DFT results

At the r2SCAN+U level, InGaUCl6 [P-31c] shows a 300 K effective density of valence-band states NV of 1.5e+19 cm⁻³, a separation of the two highest valence bands in the VBM spin channel of 0.04 eV and a magnitude of the VBM offset between spin channels of 0.50 eV.
According to DFT (r2SCAN), Ca3Cu3(AsO4)4 [P2_1/c] has a 300 K effective density of valence-band states NV of 4.2e+20 cm⁻³, a separation of the two highest valence bands in the VBM spin channel of 0.00 eV and a magnitude of the VBM offset between spin channels of 0.27 eV.
At the r2SCAN+U level, MgNi2O4 [Cm] shows a 300 K effective density of valence-band states NV of 3.4e+19 cm⁻³, a separation of the two highest valence bands in the VBM spin channel of 0.08 eV and a magnitude of the VBM offset between spin channels of 1.06 eV.
According to DFT (r2SCAN), CeNp3O8 [Cmmm] has a 300 K effective density of valence-band states NV of 2e+20 cm⁻³, a separation of the two highest valence bands in the VBM spin channel of 0.02 eV and a magnitude of the VBM offset between spin channels of 2.11 eV.
According to DFT (r2SCAN), AmSb5O12 [R-3m] has a 300 K effective density of valence-band states NV of 1.2e+21 cm⁻³, a separation of the two highest valence bands in the VBM spin channel of 0.03 eV and a magnitude of the VBM offset between spin channels of 1.42 eV.
According to r2SCAN+rVV10, RbHgNpTe3 [Cmcm] has a 300 K effective density of valence-band states NV of 1.9e+19 cm⁻³, a separation of the two highest valence bands in the VBM spin channel of 0.00 eV and a magnitude of the VBM offset between spin channels of 0.87 eV.
According to DFT (r2SCAN), TiCrFeAl [F-43m] has a 300 K effective density of valence-band states NV of 2.2e+19 cm⁻³, a separation of the two highest valence bands in the VBM spin channel of 0.00 eV and a magnitude of the VBM offset between spin channels of 0.50 eV.
At the r2SCAN+rVV10 level, CrGeTe3 [R-3] shows a 300 K effective density of valence-band states NV of 6.2e+19 cm⁻³, a separation of the two highest valence bands in the VBM spin channel of 0.00 eV and a magnitude of the VBM offset between spin channels of 0.07 eV.